{"compound": "ZnCa3O4", "space_group": "Cmmm", "system": "-2.4% uniaxial deformation along [001], cell otherwise fixed", "method": "DFT-r2SCAN", "strain energy per atom [meV per atom]": 5.352, "axial stress under uniaxial loading (tensile positive) [GPa]": -5.795}
{"compound": "FeAlSr6O2", "space_group": "Fm-3m", "system": "-0.5% uniaxial strain parallel to [111]", "method": "DFT (LDA)", "total magnetic moment per atom [μB per atom]": 0.22}
{"compound": "Cd5Mg2Se2Te5", "space_group": "R3m", "method": "mBEEF", "remark": "doubtful: it includes the strain energy of another functional's geometry", "formation energy from the elements [eV atom⁻¹]": -0.74}
{"compound": "Ta2K3SbO9", "space_group": "P-3m1", "method": "MACE-MPA-0 (machine-learned potential)", "B0 [GPa]": 163}
{"compound": "GaNiSrGe2", "space_group": "I4mm", "method": "DFT-PBEsol", "B0 [GPa]": 81}
{"compound": "Al2Pt2RuCoTi2", "space_group": "C222", "method": "TM", "density of states within about 0.4 eV of the Fermi energy [states/eV per atom]": 0.485, "DOS spin polarization near EF [%]": 6.25, "maximum spin magnetic moment on a single atom [μB]": 1.286}
{"compound": "Ga2CaP2O7", "space_group": "R32", "method": "SevenNet-l3i5 (machine-learned potential)", "formation energy from the elements [eV atom⁻¹]": -2.00}
{"compound": "BeBa2N2", "space_group": "I4/mmm", "system": "-1.5% uniaxial strain parallel to [100]", "method": "DFT-PBEsol", "V/N [A^3/atom]": 19.6}